With an optimally tuned hybrid (PBE-based), we obtain for SrAl2Sb2O7 (R32) a short-range HFX fraction α_SR (tuned) of 31.6 % and a second central moment of the Wannier function used in the tuning procedure of 1.07 Å².
With an optimally tuned hybrid (PBE-based), we obtain for CuCdAlTe3 (Cm, #8) a short-range HFX fraction α_SR (tuned) of 32.8 % and a second central moment of the Wannier function used in the tuning procedure of 3.10 Å².
With an optimally tuned hybrid (PBE-based), we obtain for bismuth niobate (Pnna, #52) a short-range HFX fraction α_SR (tuned) of 21.3 % and a second central moment of the Wannier function used in the tuning procedure of 1.19 Å².
With an optimally tuned hybrid (PBE-based), we obtain for Sr4Al6O12Te (I-43m, #217) a short-range HFX fraction α_SR (tuned) of 40.6 % and a second central moment of the Wannier function used in the tuning procedure of 3.11 Å².
Calculations on SrCuSF (P4/nmm, #129) with an optimally tuned hybrid (PBE-based) yield a short-range HFX fraction α_SR (tuned) of 24.9 % and a second central moment of the Wannier function used in the tuning procedure of 2.20 Å².
With an optimally tuned hybrid (PBE-based), we obtain for Dion–Jacobson layered perovskite RbLaNb2O7 (P4/mmm, #123) a short-range HFX fraction α_SR (tuned) of 21.6 % and a second central moment of the Wannier function used in the tuning procedure of 1.46 Å².
Calculations on fergusonite LuNbO4 (C2/c) with an optimally tuned hybrid (PBE-based) yield a short-range HFX fraction α_SR (tuned) of 24.1 % and a second central moment of the Wannier function used in the tuning procedure of 1.09 Å².